Simulation summary

crystal & symmetry & functional & heat of formation [eV atom⁻¹] \\
\hline
trigonal BiNa6S2 & P-3m1, no. 164 & r²SCAN+rVV10 & -0.9 \\